Q: What does HSE03 give for ZnHg₄Se₂Te₃ (R3m, No. 160)?
A: The calculated band gap is 0.0 eV.

Task: estimate the hybrid DFT (HSE06) result for yttrium manganese gallium carbide (YMn₂Ga₂C) (P4/mmm, No. 123) (uniaxial [100] strain of -3%, laterally clamped).
Answer: calculated band gap 0.0 eV

Task: estimate the AK13 result for Ga₂InSb₂P (Cmc2₁, No. 36).
Answer: calculated band gap 0.4 eV

Q: What does vdW-DF give for Al₄Ga₄TeSe₇ (P3m1, No. 156)?
A: The calculated band gap is 1.0 eV.

Q: What does SCAN0 give for MgBeGe2P4 (I-4) (+2% biaxial strain in the (110) plane)?
A: The calculated band gap is 2.6 eV.

Q: What does HISS give for PdInNiSn₂ intermetallic (P3m1, No. 156)?
A: The calculated band gap is 0.0 eV.

Q: What does DD-r²SCANH give for Ti₂S₄Br₃Cl (P1, No. 1) (using the Hf₂S₄Br₃Cl cell parameters)?
A: The calculated band gap is 2.3 eV.

Q: What does WC give for GaInBP₃ (P3m1, No. 156)?
A: The calculated band gap is 0.2 eV.